{"compound": "α-cristobalite SiO₂(101) slab bearing 4.9 single silanols (≡Si-OH) per square nanometer of surface", "system": "band of the torsion of OH bonded to Si (mixed with the bend of OH bonded to Si; one mode per cell) at the reacting site after the step O-HfI3* + NH3 → O-HfI2(NH2)* + HI (earlier: HfI4 binds at O-H and loses I as HI), lateral cell size 1.6 nm²", "method": "rev-vdW-DF2", "remark": "such values missed their lab check in r2SCAN+rVV10; the product may have lower forms", "harmonic wavenumber [cm-1]": 857}